With GGA-PBEsol, we obtain for a neutral Se vacancy (site 3 of 4) in TiSnSe4 (space group P3m1) (24-atom cell, from the pure elements) (remark: doubtful: it includes the strain energy of another functional's geometry) an E_form of 1.22 eV.

Calculations on a neutral S vacancy in SnSeS (space group Imma) (24-atom cell, from the pure elements) with GGA-PBE yield an E_form of 1.12 eV.

With GGA-PBE, we obtain for a neutral Al vacancy in InAlP2 (space group Pmc21) (32-atom cell, from the pure elements) (remark: doubtful: it includes the strain energy of another functional's geometry) an E_form of 4.78 eV.

With GGA-PBEsol, we obtain for the neutral O vacancy in alpha-gallium oxide (40-atom simulation cell, Ga-rich chemical potentials) an E_form of 1.56 eV.

With GGA-PBE, we obtain for the neutral Na vacancy in Na₂SeO₄ (sodium selenate) (space group Fddd, #70) (relative to the pure elements, supercell of 28 atoms) an E_form of 4.96 eV.

With GGA-PBEsol, we obtain for the neutral Si self-interstitial in alpha-diplatinum silicide (24-atom simulation cell, Si-rich chemical potentials) an E_form of 2.14 eV.

Calculations on a neutral Nb-on-Na antisite in NaLiNb2O6 (space group R3) (40-atom cell, from the pure elements) with GGA-PBE (remark: doubtful: it includes the strain energy of another functional's geometry) yield an E_form of 2.15 eV.

Calculations on a neutral As vacancy in Al4PAs2Sb (space group P-42m) (64-atom cell, from the pure elements) with GGA-PBE yield an E_form of 3.26 eV.

With GGA-PBE, we obtain for neutral antisite P on the Al sublattice (next to 3 P and 1 Sb) in Al₂PSb (space group R3m, #160) (relative to the pure elements, supercell of 28 atoms) (remark: doubtful: it includes the strain energy of another functional's geometry) an E_form of 2.37 eV.

With revPBE, we obtain for a neutral Li-on-Ta antisite in ferroelectric LiTaO3 (space group R3c) (40-atom cell, from the pure elements) (remark: doubtful: it includes the strain energy of another functional's geometry) an E_form of 13.23 eV.

Calculations on a neutral In interstitial in InAlSb2 (space group P3m1) (36-atom cell, from the pure elements) with DFT-LDA (remark: doubtful: it includes the strain energy of another functional's geometry) yield an E_form of 1.08 eV.

Calculations on neutral antisite Te on the Se sublattice in Zn₄SeTe₃ (space group Amm2, #38) (relative to the pure elements, supercell of 32 atoms) with PW91 (remark: doubtful: it includes the strain energy of another functional's geometry) yield an E_form of 0.67 eV.

With PBE+D3(BJ), we obtain for a neutral interstitial Cu atom in WMoSe₂Te₂ (space group P3m1, #156) (relative to the pure elements, supercell of 24 atoms) an E_form of 1.67 eV.

Calculations on a neutral Se vacancy (site 2 of 4) in a sheet of TaMo3Se8 (36-atom cell, from the pure elements) with r²SCAN yield an E_form of 3.04 eV.

With GGA-PBE, we obtain for the neutral Al vacancy (site 5 of 5) in InAl₅N₆ (space group Cm, #8) (relative to the pure elements, supercell of 36 atoms) an E_form of 8.81 eV.

With MACE-MPA-0 (machine-learned potential), we obtain for a neutral Ga-on-In antisite in InGa2AlO6 (space group R3) (40-atom cell, from the pure elements) an E_form of -0.64 eV.

Calculations on a neutral Y-on-Sc antisite (site 3 of 3) in YSc3O6 (space group R3) (40-atom cell, from the pure elements) with DFT-LDA (remark: doubtful: it includes the strain energy of another functional's geometry) yield an E_form of 0.30 eV.

With PET-OMat-S (machine-learned potential), we obtain for a neutral Si-on-Zr antisite in reidite (ZrSiO4) (space group I41/a) (24-atom cell, from the pure elements) an E_form of 6.16 eV.

Calculations on the neutral Ga self-interstitial in Ga₄TeSe₂S (space group P3m1, #156) (relative to the pure elements, supercell of 32 atoms) with PET-OMat-S (machine-learned potential) (remark: doubtful: it includes the strain energy of another functional's geometry) yield an E_form of 1.17 eV.

Calculations on the neutral Os vacancy in CsCl-type TiOs (32-atom simulation cell, Os-rich chemical potentials) with PET-MAD-S 1.6 (machine-learned potential) yield an E_form of 2.45 eV.

Calculations on the neutral P vacancy (site 1 of 2) in a sheet of AgP₂BiSe₆ (relative to the pure elements, supercell of 30 atoms) with GGA-PBE (remark: doubtful) yield an E_form of 2.51 eV.

With GGA-PBEsol, we obtain for the neutral Zn vacancy in ZnS (zinc sulfide) (space group P4₂/mnm, #136) (32-atom simulation cell, S-rich chemical potentials) an E_form of 2.51 eV.

With PET-OMat-S (machine-learned potential), we obtain for a neutral interstitial H atom in MgZnF₄ (space group Cmmm, #65) (biaxial ε∥ = -2% on (001) ≡ {001}_tet, 24 atoms/cell, μi from the pure elements) an E_form of 2.94 eV.

Calculations on a neutral Cu vacancy in MgCuSb (space group I-4m2) (under -1.5% of biaxial strain in the (001) plane, 24-atom cell, from the pure elements) with MACE-MPA-0 (machine-learned potential) yield an E_form of 0.04 eV.

With optB88-vdW, we obtain for a neutral Se vacancy (next to 3 Ge) in GeSb2Se4 (space group R3m) (28-atom cell, from the pure elements) (remark: doubtful: it includes the strain energy of another functional's geometry) an E_form of 2.21 eV.

Calculations on the neutral Hg vacancy (site 5 of 6) in Hg₆S₃Se₂Te (space group P3m1, #156) (relative to the pure elements, supercell of 36 atoms) with GGA-PBE yield an E_form of 2.06 eV.

Calculations on a neutral Al vacancy in ScAlN2 (space group C2/m) (under +1% of biaxial strain in the (11-20) plane ({110} on the underlying cubic axes), 36-atom cell, from the pure elements) with PET-OMat-S (machine-learned potential) yield an E_form of 7.76 eV.

Calculations on the neutral Ge vacancy (next to 1 Cd and 3 Ge) in CdSnGe₂Te₂ (space group R3m, #160) (relative to the pure elements, supercell of 24 atoms) with PET-OMAD-S (machine-learned potential) (remark: doubtful: it includes the strain energy of another functional's geometry) yield an E_form of 1.39 eV.

With SevenNet-0 (machine-learned potential), we obtain for a neutral Mg vacancy in Mg2HgSeTe2 (space group I-4m2) (under +2.4% of biaxial strain in the (001) plane (on the ordered crystal's own axes), 30-atom cell, from the pure elements) an E_form of 2.71 eV.

Calculations on a neutral H interstitial in Hf3ZrS8 (space group P-3m1) (36-atom cell, from the pure elements) with PET-OMat-S (machine-learned potential) (remark: doubtful: it includes the strain energy of another functional's geometry) yield an E_form of 0.66 eV.

With MACE-MPA-0+D3(BJ) (machine-learned potential), we obtain for a neutral I interstitial in Cd2Hg2Cl3I5 (space group Pmm2) (24-atom cell, from the pure elements) an E_form of 0.46 eV.

With GGA-PBEsol, we obtain for the neutral O self-interstitial in In₂AlGaO₆ (space group R3, #146) (relative to the pure elements, supercell of 40 atoms) an E_form of 2.11 eV.